When Mg5S4Se [I-4m2] is calculated with r2SCAN, the calculated energy band gap is 3.65 eV. When Hf3ZrS5Se3 [Pm] is calculated with HSE06, the calculated energy band gap is 1.13 eV. We ran PBE on VMoN<sub>2</sub> [P3m1] (P3m1 ordering, 12% unlike pairs) and found that its calculated energy band gap is 0.00 eV. We ran PBEsol on Zr<sub>3</sub>Mo<sub>2</sub>N<sub>5</sub> [R-3m] (at 6 GPa) and found that its calculated energy band gap is 0.00 eV. When BaSrZr<sub>2</sub>O<sub>6</sub> [P4/mmm] is calculated with PBE0, the calculated energy band gap is 5.47 eV. When CoNi<sub>3</sub>Ge<sub>2</sub>Si<sub>2</sub> [Pm] is calculated with WC, the calculated energy band gap is 0.00 eV. We ran r2SCAN on β-Si<sub>3</sub>N<sub>4</sub> [P6<sub>3</sub>/m] (relaxed from P63/m) and found that its calculated energy band gap is 4.88 eV. When Si3N4 (amorphous) is measured, the band gap is 5.0 eV (approximate value). When OsFe<sub>2</sub>Pt [P4/mmm] is calculated with AM05, the calculated energy band gap is 0.00 eV. When La<sub>2</sub>Sc<sub>2</sub>PbSi [I4mm] (at the lattice parameters of La<sub>2</sub>Sc<sub>2</sub>GeSi) is calculated with r2SCAN, the calculated energy band gap is 0.00 eV. When Al2AsP [P-4m2] (+1.5% uniaxial strain along [001]) is calculated with PBE0@PBE, the calculated energy band gap is 2.44 eV. When MoSbBr [P-6m2] (at 3 GPa) is calculated with LDA, the calculated energy band gap is 0.00 eV. When Sn4GeSi7 [Cm] (-2% uniaxial strain along [010]) is calculated with LDA, the calculated energy band gap is 0.00 eV. When TiSnS<sub>4</sub> [Imma] is calculated with PBE+rVV10L, the calculated energy band gap is 0.00 eV. We ran HSE06 on In<sub>3</sub>GaAl<sub>4</sub>O<sub>12</sub> [R3] (at 10 GPa) and found that its calculated energy band gap is 4.73 eV. When tetragonal HfO<sub>2</sub> is calculated with GW (G₀W₀@PBE), the calculated energy band gap is 6.15 eV. Experiment gives HfO2 (monoclinic, P21/c) a band gap of 5.7 eV. When calcite-type CrBO<sub>3</sub> is calculated with LDA, the calculated energy band gap is 1.07 eV. We ran LAK on ordered W<sub>0.5</sub>Mo<sub>0.5</sub>Ni [Pmm2] ((100) plane strained biaxially by +0.8%) and found that its calculated energy band gap is 0.00 eV. We ran HSE06 on beta-Ge<sub>3</sub>N<sub>4</sub> [P6<sub>3</sub>/m] (relaxed from P63/m) and found that its calculated energy band gap is 3.37 eV. We ran LDA on Ge<sub>3</sub>HfSn<sub>2</sub>O<sub>9</sub> [P4mm] and found that its calculated energy band gap is 1.52 eV. We ran HSE06 on ordered Sn<sub>0.5</sub>Si<sub>0.5</sub>O<sub>2</sub> [Cmmm] (Pm ordering, 67% unlike pairs) and found that its calculated energy band gap is 4.02 eV. We ran PBE0 on ordered Ga<sub>0.25</sub>Al<sub>0.75</sub>P [Cm] and found that its calculated energy band gap is 2.96 eV. We ran PBE on Pt<sub>2</sub>Pd<sub>2</sub>GeSi<sub>3</sub> [Pm] (+1.5% shear deformation between [100] and [010]) and found that its calculated energy band gap is 0.00 eV. When 2H-SiC is calculated with GLLB-SC, the calculated energy band gap is 3.86 eV. Experiment gives it a band gap of 3.2 eV (2H). When In<sub>5</sub>Al<sub>2</sub>P<sub>2</sub>As<sub>5</sub> [R3m] is calculated with PBEsol, the calculated energy band gap is 0.19 eV.